Simulation summary

According to r2SCAN, rhombohedral Y2Cu6Zn11 in R-3m has a ΔEf of -0.25 eV per atom.

At the r2SCAN level, hexagonal LuAuAl in P-62m shows a ΔEf of -0.85 eV per atom.

At the r2SCAN level, triclinic CsK2As7 in P-1 shows a ΔEf of -0.48 eV per atom.

According to r2SCAN, BeCN2 in Pc (no spin) has a ΔEf of -0.59 eV per atom.